Computed values

Q: What does HSE06 give for CaLi2Na2P2 in R-3m?
A: The elastic stiffness coefficient c33 is 55.48 GPa, the elastic stiffness coefficient c44 is 29.53 GPa, the isotropic Poisson ratio (VRH) is 0.191, the polycrystalline longitudinal sound velocity is 6.367 km s⁻¹, the transverse sound velocity vt of the polycrystalline aggregate is 3.937 km s⁻¹ and the Debye temperature from elastic constants is 480.5 K.

Task: estimate the PBEsol result for YAu2Al3 in P6/mmm.
Answer: elastic stiffness coefficient c33 237.5 GPa, elastic stiffness coefficient c44 56.20 GPa, isotropically averaged Drude plasma energy 5.391 eV, unscreened plasma energy in the basal plane 5.523 eV, ωp ∥ c 5.119 eV and direction-averaged ρλ 15.08 10⁻¹⁶ Ω m²

Task: estimate the PBEsol result for Al5RuNbTi in P4/mmm.
Answer: elastic stiffness coefficient c33 213.4 GPa, elastic stiffness coefficient c44 88.33 GPa, isotropic Poisson ratio (VRH) 0.290, polycrystalline longitudinal sound velocity 6.732 km s⁻¹, transverse sound velocity vt of the polycrystalline aggregate 3.662 km s⁻¹ and Debye temperature from elastic constants 491.4 K

Q: What does PBEsol give for Ga5Al2PAs6 in R3m?
A: The elastic stiffness coefficient c33 is 146.5 GPa, the elastic stiffness coefficient c44 is 37.97 GPa, the isotropic Poisson ratio (VRH) is 0.250, the HV (empirical estimate) is 6.518 GPa, the polycrystalline longitudinal sound velocity is 5.258 km s⁻¹ and the transverse sound velocity vt of the polycrystalline aggregate is 3.034 km s⁻¹.